* layered hexagonal MgMoN2, Lu at the Mo position (LuMo), site fraction 1/8: HSE12s theoretical highest occupied to lowest unoccupied eigenvalue gap 0.000 eV
* Pb7S5SeTe [No. 44], P at the S position (PS) (site 5 of 5), with 20% phosphorus: PBEsol theoretical highest occupied to lowest unoccupied eigenvalue gap 0.000 eV
* In4NPAs2 [No. 6], Sb at the P position (SbP), site fraction 1/4: HISS+SOC theoretical highest occupied to lowest unoccupied eigenvalue gap 0.143 eV
* Y6ScAlN8 [No. 166], neutral antisite Sc on the Y sublattice (ScY) (site 3 of 3), supercell of 48 atoms: PBEsol theoretical highest occupied to lowest unoccupied eigenvalue gap 0.135 eV
* CaCo2P2 [No. 154]: PBEsol theoretical highest occupied to lowest unoccupied eigenvalue gap 0.048 eV
* NaMg15C24 [No. 8]: HSE06 theoretical highest occupied to lowest unoccupied eigenvalue gap 0.000 eV
* SrRu2O6 [No. 162], Cs at the Sr position (CsSr), with 12.5% cesium: r2SCAN theoretical highest occupied to lowest unoccupied eigenvalue gap 0.000 eV
* tetragonal strontium molybdate, Er at the Mo position (ErMo), site fraction 1/4: HSE06 theoretical highest occupied to lowest unoccupied eigenvalue gap 1.503 eV, net μ_spin per cell 6 μ_B, maximum atom-resolved spin moment 3.085 μ_B
* CrI3 (chromium(III) iodide), Ti at the Cr position (TiCr) in a sheet, site fraction 1/8: HISS theoretical highest occupied to lowest unoccupied eigenvalue gap 2.304 eV, net μ_spin per cell 22 μ_B, maximum atom-resolved spin moment 3.355 μ_B
* In6NPAs4 [No. 5], Fe at the In position (FeIn) (site 3 of 3), site fraction 1/24: r2SCAN (remark: doubtful: the moment doesn't fit the electron count, so bands are partly filled on this k-mesh) theoretical highest occupied to lowest unoccupied eigenvalue gap 0.000 eV
* orthorhombic calcium tin oxide, Fe at the Sn position (FeSn), site fraction 1/8: CAM-B3LYP theoretical highest occupied to lowest unoccupied eigenvalue gap 4.375 eV, net μ_spin per cell 4 μ_B, maximum atom-resolved spin moment 3.477 μ_B
* Mn2SnF6 [No. 162], neutral F vacancy (VF), supercell of 27 atoms: r2SCAN+rVV10 theoretical highest occupied to lowest unoccupied eigenvalue gap 1.256 eV